First-principles data

| Crystal | Space group | System | Theory | Remark | Result |
|---|---|---|---|---|---|
| ordered NbW₀.₅Mo₀.₅ | No. 25 | - | SCAN | - | density of states within about 0.4 eV of the Fermi energy 0.647 states/eV per atom |
| ordered Ga₀.₂Al₀.₈P | No. 8 | neutral point defect P_{Al} (site 2 of 4), 30 atoms per supercell, pure elements as reference | DFT (LDA) | doubtful: it includes the strain energy of another functional's geometry | energy of formation 2.97 eV |
| TiGeSi(010) slab | No. 15 | slab thickness = 8.4 Å | DFT-PBEsol | - | surface energy per unit area 1.70 J/m2 |
| HfTi3Si8 | Amm2 | neutral Si vacancy (next to 2 Hf, 4 Si and 2 Ti), 36-atom cell, from the pure elements | vdW-DF-C09 | doubtful: it includes the strain energy of another functional's geometry | energy of formation 1.59 eV |
| AuCuSn₂ | No. 156 | - | PET-OMAD-S (machine-learned potential) | - | elastic constant C44 35.16 GPa; Voigt-Reuss-Hill Poisson ratio ν_VRH 0.350 |
| HfSnS₄ | No. 164 | neutral point defect S_{Sn}, 24-atom supercell | rev-vdW-DF2 | - | average outward breathing displacement of the defect's nearest neighbours -0.087 Å; greatest distance moved by any host atom 0.104 Å |
| CuInSnO4 | Imma | neutral In-on-Cu antisite, 28-atom cell, from the pure elements | DFT-PBEsol | - | energy of formation -1.60 eV |
| ordered CsI₀.₅Br₀.₅ | No. 139 | neutral point defect V_{Br}, (001) biaxial strain ε = -0.8%, 32-atom cell, relative to the pure elements | DFT-PBE | doubtful: it includes the strain energy of another functional's geometry | energy of formation 5.51 eV |